| Formula | System | Theory | Remark | Segregation energy from the film center, negative if favorable [eV per Ta] |
|---|---|---|---|---|
| isolated slab with 6 metal-atom layers built from bulk ferroelectric Pca21 Hf₀.₅Zr₀.₅O₂ in the (100) orientation | polar axis c, Hf and Zr in alternate planes, 1×2 cell, bare, doped with 1 Ta for Hf and 1 N for O per 51 Å² cell, dopants in the second cation layer at the face with the lower vacuum level before doping | one-shot HSE06 on r2SCAN+rVV10 orbitals and geometries | the same calculation in r2SCAN+rVV10 missed its lab check; the doped film is only metastable; the doped film is only metastable with the dopants in the middle | -0.187 |